| Compound | System | Theory | Remark | Result |
|---|---|---|---|---|
| HCl on Ru(0001) precovered with 0.25 ML O in hcp sites, (2×2) cell | coverage 0.99 per nm², intact | vdW-DF2 | at best metastable, as a reacted form is lower in r2SCAN+rVV10 | shortest bond from adsorbate Cl to surface Ru 2.83 Å |
| SiH3Cl on clean RuAl(110) | coverage 1.00 per nm², intact | r2SCAN+rVV10 | at best metastable, as a reacted form is lower in r2SCAN+rVV10 | shortest bond from adsorbate Cl to surface Ru 2.59 Å; largest change in Si-Cl bond length on adsorption 0.036 Å; largest change in Si-H bond length on adsorption 0.004 Å |